Simulation summary

With GGA-PBE, we obtain for GdInN2 (space group R-3m, #166) (+2% biaxial strain in the (0001) plane) a maximum atom-resolved spin moment of 6.753 μB, an elastic strain energy of 10.78 meV per atom and a mean in-plane normal stress in the tension-positive convention of 6.078 GPa.

Calculations on B5Co3Cu6Pt3 (space group P-62m, #189) with GGA-PBE yield a maximum atom-resolved spin moment of 0.000 μB.

With GGA-PBE, we obtain for Mn4Re12Ru12Ti (space group I-43m, #217) a maximum atom-resolved spin moment of 3.450 μB.

Calculations on FeMn2F10 (space group Pc) with PBE+U yield a maximum atom-resolved spin moment of 4.380 μB.

With PBE+U, we obtain for Cu3MnO3 (space group P42/mnm, #136) a maximum atom-resolved spin moment of 3.920 μB.

With r²SCAN, we obtain for Ca3Fe2O8Ti (space group P21, #4) a maximum atom-resolved spin moment of 4.090 μB.

Calculations on Mn2NiO3 (space group P-3m1, #164) with HSE yield a maximum atom-resolved spin moment of 4.552 μB.

Calculations on Ba2FeMnO6 (space group P4/mmm, #123) (-2.4% uniaxial strain along [100], other dimensions held) with GGA-PBEsol (remark: doubtful: differences from other cells or methods may come from unequal k-meshes, smearings or other settings) yield a maximum atom-resolved spin moment of 2.752 μB.

Calculations on AgFe3O12V4 (space group R-3, #148) with PBE+U yield a maximum atom-resolved spin moment of 3.700 μB.

With GGA-PBE, we obtain for Bi5Mn10Nb (space group I422, #97) a maximum atom-resolved spin moment of 3.430 μB.

Calculations on EuGe2Ni3 (space group P6/mmm, #191) with PBE+U yield a maximum atom-resolved spin moment of 6.740 μB.

Calculations on MgCd2MnS4 (space group Pm) with r²SCAN yield a maximum atom-resolved spin moment of 4.241 μB.